{"compound": "GeSSe", "system": "nanosheet, +4% in-plane biaxial strain", "method": "DFT-HSE06", "remark": "doubtful", "electron affinity [eV]": 5.98}
{"compound": "TiWTe₈", "space_group": "P422, no. 89", "method": "DFT-PBEsol", "volume [Å^3/atom]": 27.9}